At the DD-r2SCAN level, an interstitial lithium atom (Li_i) in baddeleyite-type HfO2 (net spin 0 μB at charge +1 and 1 μB at charge 0) (remark: one charge is never the lowest (negative U); such values missed their lab check) shows a Franck–Condon shift dFC in charge state +1, from the geometry of charge state 0 of 1.10 eV, a S (q = +1, from the q = 0 geometry) of 28, an effective phonon frequency ħΩ for charge state +1 in the +1/0 configuration coordinate diagram of 33 meV and an effective phonon frequency ħΩ for charge state 0 in the +1/0 configuration coordinate diagram of 31 meV.
According to DD-r2SCAN, a beryllium–vacancy defect pair (Be_Al–V_Al) in 2H-AlN (net spin 1 μB at charge -1 and 0 μB at charge -2) (remark: the spin is unsure; may be a broken-symmetry spin state; the pair isn't bound at some charges; such values missed their lab check) has a Franck–Condon shift dFC in charge state -1, from the geometry of charge state -2 of 0.74 eV, a S (q = -1, from the q = -2 geometry) of 10, an effective phonon frequency ħΩ for charge state -1 in the -1/-2 configuration coordinate diagram of 65 meV, a Franck–Condon shift dFC in charge state -2, from the geometry of charge state -1 of 0.79 eV, a S (q = -2, from the q = -1 geometry) of 10 and an effective phonon frequency ħΩ for charge state -2 in the -1/-2 configuration coordinate diagram of 69 meV.